formula & space group & theory & remark & mean electron mass [m_e] \\
\hline
In4AlAs3Sb2 & Cm & HSE06 & doubtful: the gap is so narrow that the bands may be inverted & 0.03 \\
ordered GaTe₀.₅Se₀.₅ & P6₃mc & rev-vdW-DF2 & - & 0.09 \\
LiAl3In2S4Se4 & P-4 & r2SCAN & - & 0.26 \\
TiCs₂ClBr₅ & I4mm & HSE06 & - & 2.36 \\